r2SCAN+U+rVV10 gives Cs2LiMoCl6 in R-3m a Li-site Vzz of 0.02 ×10²¹ V/m², a ηQ(Li) of 0.00, a Li NQCC (absolute value) of 0.020 MHz and a highest NQR transition frequency for Li of 0.010 MHz.

r²SCAN predicts that ScCrPt4Ga2 in P4/mmm has a Cr NQCC (absolute value) of 10.6 MHz and a highest NQR transition frequency for Cr of 5.28 MHz.

r²SCAN predicts that Hf2TiRh5 in Pbam has an electron occupation of the 5d subshell per hafnium atom of 2.9, an occupied Hf 5d band center relative to the Fermi level of -3.14 eV, an electron occupation of the 3d subshell per titanium atom of 2.6, an occupied Ti 3d band center relative to the Fermi level of -2.74 eV, an electron occupation of the 4d subshell per rhodium atom of 8.3 and an occupied Rh 4d band center relative to the Fermi level of -2.84 eV.

r²SCAN gives MoCr2MnAl2 in P4mm an interband contribution to ε2 at 0.5 eV of 33, an interband contribution to ε2 at 0.75 eV of 29, an interband contribution to ε2 at 1 eV of 21, an interband contribution to ε2 at 1.25 eV of 22, an interband contribution to ε2 at 1.5 eV of 22 and an interband contribution to ε2 at 2 eV of 25.

r²SCAN predicts that Y3Au4Ga7 in C2/m has a N(EF) of 0.28 per eV per atom.

r2SCAN+U predicts that ZnFeGaO4 in Imma has an average electron effective mass of 2.40 m_e.

r²SCAN gives HfNbMo in I4mm a Nb NQCC (absolute value) of 26.1 MHz, a highest NQR transition frequency for Nb of 4.35 MHz, a Mo-site Vzz of 2.85 ×10²¹ V/m², a ηQ(Mo) of 0.00, a Mo NQCC (absolute value) of 1.52 MHz and a highest NQR transition frequency for Mo of 0.455 MHz.

r²SCAN predicts that NaBa4F10 in C2/m has a net magnetic moment μ of 0.1 Bohr magnetons per atom.